First-principles data

r²SCAN+D3(BJ)-ATM run on CaVGe3 [P63/mmc] finished: calculated bandgap energy = 0.00 eV
DFT-HSE06 run on VRh2Ga(100) surface [I4/mmm], thickness t = 3.9 Å (remark: doubtful: it includes the strain energy of another functional's geometry) finished: E_surf = 2.13 J/m^2
DFT-PBEsol run on InGaAl4P2Sb4 [Cm] finished: hole effective mass mh* harmonically averaged over directions = 0.159 m_e, G_VRH = 31.97 GPa, Young's modulus (Voigt–Reuss–Hill average) = 81.33 GPa, largest normal-mode wavenumber at the simulation cell's Brillouin-zone center = 423.3 cm⁻¹, mixing energy relative to GaAl2PSb2 and InAl2PSb2 in the Imm2 structure = 0.758 meV per atom, VRH Poisson's ratio = 0.272
PET-MAD-S 1.6 (machine-learned potential) run on Th2Pd2In [P4/mbm] finished: atomic volume = 24.0 A^3/atom
DFT-HSE06 run on Ca5ZnO6 [C2/m], indium replacing calcium (site 3 of 3), sublattice concentration 1/20 finished: calculated largest energy gap near the Fermi level = 4.207 eV, calculated energy gap between occupied and unoccupied states = 0.000 eV
DFT-r2SCAN run on GdNi4As2(100) surface [P42/mnm], thickness t = 7.2 Å finished: DOS near EF (about ±0.2 eV) = 0.798 states/eV per atom, spin polarisation in the vicinity of the Fermi level = -22.22 %, maximum atom-resolved spin moment = 6.842 μ_B
DFT (LDA) run on CuNiSbS3(010) surface [P212121], thickness t = 3.7 Å (remark: doubtful: it includes the strain energy of another functional's geometry) finished: E_surf = 0.79 J/m^2
PET-OMat-S (machine-learned potential) run on Au6Ag5Ge [Immm] finished: bulk modulus K = 103 GPa